Simulation summary

Task: estimate the r²SCAN+U result for tetragonal vanadium(V) oxide (V₂O₅) (space group P4₂/m).
Answer: magnetic moment per atom 0.00 μB per atom

Task: estimate the r²SCAN+U result for tetragonal AlVWO₆ (space group P4₂nm) (remark: the magnetic order is undecided).
Answer: magnetic moment per atom 0.22 μB per atom